Computed values

Within WC, MgPbCdSnTe4 (space group P2/m) (remark: doubtful: it includes the strain energy of another functional's geometry) is found to have a mixing energy relative to Pb2CdSnTe4 and Mg2CdSnTe4 in the P2/m structure of 6.403 meV/atom.